Simulation summary

LuCu5S4 (Pmc21) was studied in r²SCAN, where its density equals 6.36 g/cm³, its energy above competing phases equals 42 meV/atom and its cohesive energy equals 4.28 eV/atom. When LuCu5S4 (hexagonal Cu5RTe4 type) is measured, the density is 5.77 g/cm³ (direct density measurement).
MgGeO3 (R3c) was studied in r²SCAN, where its density equals 5.09 g/cm³, its energy above competing phases equals 79 meV/atom and its cohesive energy equals 5.09 eV/atom. Measurements on MgGeO3 (ilmenite, R-3) find a density of 4.97 g/cm³.
Within r²SCAN, CsGdO2 (P63/mmc) is found to have a density of 7.01 g/cm³, an energy above competing phases of -50 meV/atom and a cohesive energy of 5.41 eV/atom.
Within r²SCAN, rock-salt SiC (NM calculation) is found to have a density of 4.08 g/cm³, a cohesive energy of 5.62 eV/atom and a states at Fermi level of 0.123 per eV per atom. As measured, SiC (3C, F-43m) has a cohesive energy of 1239.9 kJ/mol (298 K, enthalpy of atomisation from thermochemical data). As measured, SiC (alpha, wurtzite, P63mc) has a density of 3.21 g/cm³ (300 K).
Within r²SCAN, SrPd₂AuSb (P4/nmm) is found to have a density of 9.18 g/cm³, a cohesive energy of 3.87 eV/atom and a states at Fermi level of 0.48 per eV per atom.
Within PBE, CsH4BO4 (I-4) is found to have a density of 2.93 g/cm³, an energy above competing phases of 40 meV/atom and a cohesive energy of 4.35 eV/atom.
K₂Sr(O₂)₂ (P6̄m2) was studied in r²SCAN, where its density equals 2.93 g/cm³ and its cohesive energy equals 3.42 eV/atom.
Ac₂VTcO₆ (R3̄) was studied in r²SCAN, where its density equals 8.96 g/cm³ and its cohesive energy equals 6.45 eV/atom.